{"formula": "Ru self-diffusion along the coincidence interface of Ru(0001) with TiN(001)", "case": "16:11 surface unit cells, twist angle 4.3°, in-plane strain in TiN of 3.1% and -0.2%", "xc": "RPBE", "remark": "the same calculation in r2SCAN missed its lab check; an idealized interface", "Ru vacancy migration energy along [2-1-10] [eV]": 1.90, "Ru vacancy migration energy along [01-10] [eV]": 1.90, "migration energy of the Ru self-interstitial atom (SIA) in the [2-1-10] direction [eV]": 0.95, "migration energy of the Ru self-interstitial atom (SIA) in the [01-10] direction [eV]": 0.95}
{"formula": "self-diffusion along the boundary of an hcp Ru (11-24)[1-100] symmetric tilt bicrystal", "xc": "DFT-r2SCAN", "remark": "this method missed its lab check", "Ru vacancy migration energy along [1-100] [eV]": 1.63, "Ru vacancy migration energy along [22-4-3] [eV]": 1.34, "migration energy of the Ru self-interstitial atom (SIA) in the [1-100] direction [eV]": 1.98, "migration energy of the Ru self-interstitial atom (SIA) in the [22-4-3] direction [eV]": 1.37}